First-principles data

211 MAX phase Cr₂AlC, at 3 GPa; GGA-PBE; V/N: 10.9 Å3/atom
RuNi3Si4 (space group R3); GGA-PBE; V/N: 11.9 Å3/atom
Li₂TaNbO₆ (space group R3̄); DFT-LDA; V/N: 10.3 Å3/atom
Cr₂Tl (space group I4/mmm), uniaxial strain ∥ [001]: +0.5%; r²SCAN; V/N: 14.9 Å3/atom